First-principles data

[HSE06 (relaxed in HSE06)] a-InGaZnO4 with interstitial F, Fermi level at the conduction band edge, relative to ½F2 (remark: a learned potential made the glass; not checked against measurements): standard deviation over sites of the formation energy (charge -1) = 0.23 eV